DFT results

formula; symmetry; method; formation energy from the elements [eV/atom]
NaLiPd₂F₆; R3; r2SCAN meta-GGA; -2.06
Y₃Ni₄Zn₇; C2/m; r2SCAN meta-GGA; -0.38
Ba2Au4Sn3Sb; P-4m2; r2SCAN meta-GGA; -0.64
cesium niobate (CsNbO₃); P1̄; r2SCAN meta-GGA; -2.73
Ca₂Co₂Ni₁₅; R3̄m; r2SCAN meta-GGA; -0.03
MgRhCuAu; F-43m; r2SCAN meta-GGA; -0.29
Ba₄Ga₄SnSe₁₂; P4̄2₁c; r2SCAN+rVV10; -1.40
TaVPt₂; Cmmm; r2SCAN meta-GGA; -0.66
BaPaNbO₆; P3̄1c; r2SCAN meta-GGA; -3.40
MgHf₄GaC₂; P6̄m2; r2SCAN meta-GGA; -0.69
K₄MgBr₆; R3̄c; r2SCAN+rVV10; -1.92
La₃Ag₄In₄; Immm; r2SCAN meta-GGA; -0.42